Simulation summary

r²SCAN+U run on CaCuGe₂O₆ in C2/c finished: occupation n_3d per Cu atom = 9.2, centroid of the occupied Cu 3d PDOS (E_VBM = 0) = -3.29 eV, occupation n_4s per Ge atom = 0.5, centroid of the occupied Ge 4s PDOS (E_VBM = 0) = -7.34 eV, occupation n_4p per Ge atom = 1.0, centroid of the occupied Ge 4p PDOS (E_VBM = 0) = -4.07 eV
r²SCAN+rVV10 run on TlPbHgCl₅ in C2/c finished: shortest Hg–Cl bond length = 2.52 Å, shortest Pb–Cl bond length = 2.79 Å, shortest Tl–Cl bond length = 3.01 Å
r²SCAN run on Nb₃B₂As in P6₃/mmc finished: real dielectric function ε1(633 nm) = 8.9, imaginary dielectric function ε2(633 nm) = 20
r²SCAN+rVV10 run on Tl₃Mn₂ScTe₆ in C2/m finished: mean atoms-in-molecules (AIM) charge on Tl = 0.45 e, mean atoms-in-molecules (AIM) charge on Mn = 0.98 e, mean atoms-in-molecules (AIM) charge on Sc = 1.68 e, mean atoms-in-molecules (AIM) charge on Te = -0.83 e
r²SCAN run on Li₄Th₃Sn₄ in Immm finished: distance between nearest lithium atoms = 2.68 Å, shortest Li–Sn bond length = 2.75 Å, shortest Th–Sn bond length = 3.20 Å, shortest Li–Th bond length = 3.35 Å
r²SCAN+rVV10 run on GdHIBr in P6₃mc finished: calculated direct band gap = 2.94 eV, calculated band-gap energy (incl. SOC) = 2.55 eV
r²SCAN run on CoPtSn₄ in R3̄m finished: stiffness matrix element C11 = 154 GPa, stiffness matrix element C12 = 80.7 GPa, stiffness matrix element C13 = 84.5 GPa, stiffness matrix element C33 = 152 GPa, stiffness matrix element C44 = 44.2 GPa, stiffness matrix element C14 = 3.7 GPa
r²SCAN+rVV10 run on FrGa₃I₈ in C2/m finished: shortest Ga–I bond length = 2.54 Å, shortest Fr–I bond length = 3.89 Å
r²SCAN+rVV10 run on C₁₄H₁₄BrNO₅ in P2₁ finished: shortest C–H bond length = 1.08 Å, shortest C–O bond length = 1.21 Å, shortest O–N bond length = 1.22 Å, distance between nearest carbon atoms = 1.38 Å, shortest C–Br bond length = 1.90 Å
r²SCAN run on ZnIn6Sn2 in C2/m finished: reflectivity for light of wavelength 450 nm = 89 %, reflectivity for light of wavelength 550 nm = 89 %, reflectivity for light of wavelength 633 nm = 89 %, reflectivity for light of wavelength 650 nm = 89 %
r²SCAN run on Fe₂Pd₈Zn in C2/m finished: G = 54.2 GPa, Young's modulus E = 147 GPa, Poisson's ratio σ = 0.36, theoretical density = 10.8 g/cm^3, bulk modulus of elasticity = 173 GPa, AU = 1.3
r²SCAN run on Sc₈PSe₄S₃ in R3̄m finished: occupation n_3d per Sc atom = 2.0, EF-referenced center of mass of the occupied Sc 3d partial DOS = -3.36 eV, occupation n_3p per P atom = 4.0, EF-referenced center of mass of the occupied P 3p partial DOS = -3.86 eV, occupation n_4p per Se atom = 4.8, EF-referenced center of mass of the occupied Se 4p partial DOS = -4.79 eV
r²SCAN run on CoPd₂Cu in R3̄m finished: interband contribution to ε2 at 0.5 eV = 47, interband contribution to ε2 at 0.75 eV = 44, interband contribution to ε2 at 1 eV = 40, interband contribution to ε2 at 1.25 eV = 32, interband contribution to ε2 at 1.5 eV = 26, interband contribution to ε2 at 2 eV = 21
r²SCAN+rVV10 run on GdHIF in R-3m finished: average atomic basin volume of gadolinium from Bader analysis = 15.2 Å3, average atomic basin volume of hydrogen from Bader analysis = 8.4 Å3, average atomic basin volume of iodine from Bader analysis = 40.4 Å3, average atomic basin volume of fluorine from Bader analysis = 11.6 Å3
r²SCAN+rVV10 run on C₁₄H₁₃N₅O₅S in P1̄ finished: me* = 36.00 m_e
r²SCAN run on VWMo₁₄ in Cmmm finished: density of electronic states at εF = 0.50 per eV per atom